Computed values

formula; case; theory; remark; result
layered hexagonal (held flat) GaN with B on 8.33% of the cation sites; clamped to the wurtzite phase's (0001) plane at 0% biaxial strain, one quasi-random Ga44B4N48 cell; HSE06 on r2SCAN+rVV10 geometries; not checked against measurements; "highest filled level relative to the wurtzite film's (aligned at the anions) -0.09 eV; lowest empty level relative to the wurtzite film's (aligned at the anions) -0.03 eV"
diamond (C); F at a substitutional site, charge +2, spin 1/2, about C3v symmetry, nucleus: C with 4 C at 1.47 to 1.57 Å, 1.47 Å from the atom with the most spin, mean of 3 alike; DFT-HSE06; -; "isotropic ¹³C hyperfine coupling a -10.4 MHz; axial ¹³C hyperfine coupling b (A∥ = a + 2b) 1.12 MHz; net spin on the atom (in its Voronoi cell) 0.000 electrons; net s spin on the atom (in its PAW sphere) -0.002 electrons; net p spin on the atom (in its PAW sphere) -0.008 electrons"